Simulation summary

Compound & Case & Method & Shortest Cl-W bond length between adsorbate and surface [Å] \\
\hline
atomic Cl adsorbed on W(110), with half a layer of O in threefold hollows (2×1) & adsorbate density 0.88 nm^-2 & r²SCAN+rVV10 & 2.47 \\